At the r2SCAN-D4//rev-vdW-DF2 level, gaseous Cu4(C3H9O3P)4(O2CCF3)4 in the saturated vapor over solid Cu4(C3H9O3P)4(O2CCF3)4 (C3H9O3P has SMILES COP(OC)OC) (disordered molecular crystal modeled as ordered, space group P-1, 2 formula units in the primitive cell) (remark: the same calculation in rev-vdW-DF2 missed its lab check on differences between like compounds; melting and decomposition are ignored; this method overstates metal-organics' vapor pressures, on average over tenfold; a very soft mode may overstate the entropy and pressure) shows a vapour-phase mole fraction at the temperature where the vapour pressure reaches 1 Torr of 0.20.

According to rev-vdW-DF2, gaseous W4Cl16S4 in the saturated vapor over solid W4Cl16S4 (molecular crystal, space group P21/c, 2 formula units per primitive cell) (remark: this method missed its lab check on differences between like compounds; melting and decomposition are ignored; this functional's sublimation energies depend on the pseudopotentials) has a vapour-phase mole fraction at the temperature where the vapour pressure reaches 1 Torr of 4.3e-20.

According to rev-vdW-DF2, gaseous CrO2F2 in the saturated vapor over solid CrO2F2 (layered, space group P21/c, Z = 4 per primitive cell) (remark: this method missed its lab check on differences between like compounds; melting and decomposition are ignored; the volume may be wrong, to judge by measurements; the crystal's bond lengths may be wrong, to judge by measurements; this functional's sublimation energies depend on the pseudopotentials) has a vapour-phase mole fraction at the temperature where the vapour pressure reaches 1 Torr of 1.

At the r2SCAN+rVV10//rev-vdW-DF2 level, gaseous InC9H23N2O in the saturated vapor over solid In2(C7H17N2O)2(Me)4 (C7H17N2O has SMILES CN(C)CC([O-])CN(C)C) (molecular crystal, space group P-1, 1 formula unit per primitive cell, an ordered model of a disordered crystal) (remark: the same calculation in rev-vdW-DF2 missed its lab check on differences between like compounds; melting and decomposition are ignored; a very soft mode may overstate the entropy and pressure) shows a vapour-phase mole fraction at the temperature where the vapour pressure reaches 1 Torr of 0.022.

According to r2SCAN+rVV10//rev-vdW-DF2, gaseous Ta4F20 in the saturated vapor over solid Ta4F20 (molecular crystal, space group C2/m, 1 formula unit per primitive cell) (remark: the same calculation in rev-vdW-DF2 missed its lab check on differences between like compounds; melting and decomposition are ignored; a very soft mode may overstate the entropy and pressure) has a vapour-phase mole fraction at the temperature where the vapour pressure reaches 1 Torr of 0.55.

According to r2SCAN-D4//rev-vdW-DF2, gaseous AlC6H16NO in the saturated vapor over solid Al2(C2H6NO)2(Et)4 (C2H6NO has SMILES NCC[O-]) (crystal of discrete molecules packed in P21/c, 2 f.u. in the primitive cell) (remark: the same calculation in rev-vdW-DF2 missed its lab check on differences between like compounds; melting and decomposition are ignored; this method overstates metal-organics' vapor pressures, on average over tenfold) has a vapour-phase mole fraction at the temperature where the vapour pressure reaches 1 Torr of 0.010.

According to PBE0-D4//rev-vdW-DF2, gaseous AlC4H12N in the saturated vapor over solid Al2(NEt2)2H4 (molecular crystal, space group P21/c, 2 formula units per primitive cell) (remark: the same calculation in rev-vdW-DF2 missed its lab check on differences between like compounds; melting and decomposition are ignored; this method overstates metal-organics' vapor pressures, on average over tenfold; a very soft mode may overstate the entropy and pressure) has a vapour-phase mole fraction at the temperature where the vapour pressure reaches 1 Torr of 1.5e-13.

At the r2SCAN+rVV10//rev-vdW-DF2 level, gaseous Mn2(CO)10 in the saturated vapor over solid Mn2(CO)10 (crystal of discrete molecules packed in C2/c, 2 f.u. in the primitive cell) (remark: the same calculation in rev-vdW-DF2 missed its lab check on differences between like compounds; melting and decomposition are ignored) shows a vapour-phase mole fraction at the temperature where the vapour pressure reaches 1 Torr of 1.

According to r2SCAN+rVV10//rev-vdW-DF2, gaseous Ga2(mmp)2Cl4 in the saturated vapor over solid Ga2(mmp)2Cl4 (crystal of discrete molecules packed in P21/c, 2 f.u. in the primitive cell) (remark: the same calculation in rev-vdW-DF2 missed its lab check on differences between like compounds; melting and decomposition are ignored) has a vapour-phase mole fraction at the temperature where the vapour pressure reaches 1 Torr of 0.99.

According to rev-vdW-DF2, gaseous ZnC10H20N2S4 in the saturated vapor over solid Zn2(S2CNEt2)4 (crystal of discrete molecules packed in P21/c, 2 f.u. in the primitive cell) (remark: this method missed its lab check on differences between like compounds; melting and decomposition are ignored; this method overstates metal-organics' vapor pressures, on average over tenfold; this functional's sublimation energies depend on the pseudopotentials) has a vapour-phase mole fraction at the temperature where the vapour pressure reaches 1 Torr of 1.

At the rev-vdW-DF2 level, gaseous CuC3F5O2 in the saturated vapor over solid Cu4(C3F5O2)4 (C3F5O2 has SMILES O=C([O-])C(F)(F)C(F)(F)F) (disordered molecular crystal modeled as ordered, space group P-1, 2 formula units in the primitive cell) (remark: this method missed its lab check on differences between like compounds; melting and decomposition are ignored; this method overstates metal-organics' vapor pressures, on average over tenfold; the crystal's bond lengths may be wrong, to judge by measurements; a very soft mode may overstate the entropy and pressure; this functional's sublimation energies depend on the pseudopotentials) shows a vapour-phase mole fraction at the temperature where the vapour pressure reaches 1 Torr of 1.6e-17.

According to PBE0-D4//rev-vdW-DF2, gaseous ZnC12H24N2S4 in the saturated vapor over solid Zn2(C6H12NS2)4 (C6H12NS2 has SMILES CCN(C(=S)[S-])C(C)C) (crystal of discrete molecules packed in P21/c, 2 f.u. in the primitive cell) (remark: the same calculation in rev-vdW-DF2 missed its lab check on differences between like compounds; melting and decomposition are ignored; this method overstates metal-organics' vapor pressures, on average over tenfold) has a vapour-phase mole fraction at the temperature where the vapour pressure reaches 1 Torr of 1.